Simulation summary

| compound | space group | system | functional | remark | result |
|---|---|---|---|---|---|
| LiSr4BiTe3 | Pnma | - | r²SCAN+rVV10 | - | mass density 5.04 g/cm3; decomposition energy ΔE_d (compound minus competing phases) 39 meV/atom; atomization energy per atom 3.81 eV per atom |
| CaSnO₃ (calcium tin oxide) | Pnma, no. 62 | (001) slab, slab: large | the study of adsorption in HSE06 (starting from r²SCAN's structures) | - | E_ads of OH (HSE06) 1.11 eV |
| KBaAlTe3 | Pnma | - | HSE06 | - | calculated smallest direct band-gap energy E_g,dir 1.84 eV; calculated E_g (with SOC) 1.72 eV |
| Rb₂CoSi₃O₉ | P6₃/m, no. 176 | - | r²SCAN | - | formation energy per atom -2.4 eV per atom |
| SrLaMnSbO6 | Pc | - | r²SCAN+U | - | average volume per atom 13 A^3/atom |
| Li-Mn-Pd compound LiMnPd₂ | Fm3̄m, no. 225 | - | r²SCAN | the magnetic order is undecided | maximum magnetic moment on an individual atom 4.12 μ_B; saturation magnetic polarisation J_s 0.96 T; magnitude of the spin polarisation P at the Fermi energy 5 %; ferromagnetic stabilization energy relative to the lowest competing magnetic order 4 meV per magnetic atom |
| Li₄Zn₂GaVS₈ | C2, no. 5 | - | G0W0@r²SCAN | - | calculated E_g^QP (G₀W₀) 2.40 eV |
| Li₂CaGd₄Mg₄Si₄O₁₆F₈ | I4₁22, no. 98 | - | HSE06 | - | formation energy per atom -3.3 eV per atom |
| Ca₃SnGe₂(BO₃)₆ | P1̄, no. 2 | - | HSE06 | - | calculated band-gap energy 6.4 eV |
| Co-Ni-Pt compound Co₅Ni₂Pt₅ | P2₁/m, no. 11 | (100) slab | r²SCAN | - | specific surface energy 1.9 J/m^2 |
| NiHf(BO₃)₂ | R3̄, no. 148 | - | HSE06, on the structure from r²SCAN+U | - | high-frequency relative permittivity 3.54 |
| Fe₆Sb₃As | P6₃/m, no. 176 | - | r²SCAN | - | maximum magnetic moment on an individual atom 2.75 μ_B; saturation magnetic polarisation J_s 1.05 T; magnitude of the spin polarisation P at the Fermi energy 42 %; ferromagnetic stabilization energy relative to the lowest competing magnetic order 30 meV per magnetic atom |